At the RPBE level, PbGeCl4 (Pmn2_1, orthorhombic) shows a ΔEf of -1.02 eV per atom.
According to DFT (PBEsol), V2CO (R-3m, rhombohedral) has a ΔEf of -1.27 eV per atom.
According to DFT-LDA, MnFePtCo (P4mm, tetragonal) (remark: doubtful: it includes the strain energy of another functional's geometry) has a ΔEf of 0.13 eV per atom.
According to AM05, ScAlB2N4 (Pm, monoclinic) has a ΔEf of -1.22 eV per atom.
According to DFT (PBEsol), Sr3Ta2NbO9 (P-3m1, trigonal) has a ΔEf of -2.95 eV per atom.
According to PBEsol+D3, BiSb3Te6 (Pm, monoclinic) (remark: doubtful: it includes the strain energy of another functional's geometry) has a ΔEf of -0.16 eV per atom.
According to DFT (PBE), ordered HgSe0.5Te0.5 (P3m1, trigonal) has a ΔEf of -0.16 eV per atom.
At the PW91 level, Ba8HfZrO12 (R-3, rhombohedral) (remark: doubtful: it includes the strain energy of another functional's geometry) shows a ΔEf of -2.97 eV per atom.